First-principles data

[RPBE+D3] CuPt-ordered Al0.5Ga0.5As, (11-20)-oriented surface, 6.0 Å slab: valence band maximum below the vacuum level = 4.99 eV
[DFT (PBEsol)] mercury telluride (F-43m), (110)-oriented surface, 7.0 Å slab: valence band maximum below the vacuum level = 4.88 eV; vs experiment: HgTe (F-43m): ionisation energy 5.5 eV (photoelectric threshold)
[DFT (PBEsol)] TiCdBrCl5, two-dimensional crystal: valence band maximum below the vacuum level = 7.49 eV
[PBE0@PBE] orthorhombic BaBr2 (Pnma), (001) surface, 9.9 Å film: valence band maximum below the vacuum level = 7.80 eV
[LAK] calcium bromide, (001) slab, thickness ≈ 11 Å, Pb substituted for the outermost Ca: valence band maximum below the vacuum level = 6.47 eV
[DFT (r2SCAN)] ordered AlP0.25As0.75 (Cm), (010)-oriented surface, 7.9 Å slab: valence band maximum below the vacuum level = 5.86 eV
[DFT (PBE)] ZrGeTe4 (Cmc21), (110)-oriented surface, 11.6 Å slab: valence band maximum below the vacuum level = 4.71 eV
[r2SCAN+D3(BJ)] ordered GaTe0.5Se0.5 (P3m1), two-dimensional crystal, 1 monolayer (remark: doubtful): valence band maximum below the vacuum level = 5.72 eV
[DFT (PBEsol)] lonsdaleite silicon, (0001)-oriented surface, H-terminated 12.7 Å slab: valence band maximum below the vacuum level = 4.53 eV
[DFT (PBEsol)] ordered Hf0.5Zr0.5O2 (Cmmm), (100)-oriented surface, 10.2 Å slab: valence band maximum below the vacuum level = 7.00 eV
[HSE06@PBE] ZnH2O2, neutral oxygen vacancy (V_O) in a sheet, periodic cell with 35 atoms (remark: doubtful): valence band maximum below the vacuum level = 5.03 eV
[DFT (r2SCAN)] ordered CdSe0.5S0.5 (Pmn21), (100)-oriented surface, 8.6 Å slab: valence band maximum below the vacuum level = 6.13 eV
[DFT (PBEsol)] LiGaS2 (Pna21), (100) surface, 16.4 Å film: valence band maximum below the vacuum level = 6.06 eV
[DFT-LDA] 2H-silicon carbide (P63mc), (10-10)-oriented surface, H-terminated 13.3 Å slab: valence band maximum below the vacuum level = 5.11 eV
[HSE06@PBE] calcium zirconium sulfide (Pnma), (010)-oriented surface, 3.7 Å slab: valence band maximum below the vacuum level = 6.86 eV
[PW91] ordered GaP0.5As0.5 (Pmc21), (110)-oriented surface, 10.3 Å slab: valence band maximum below the vacuum level = 5.14 eV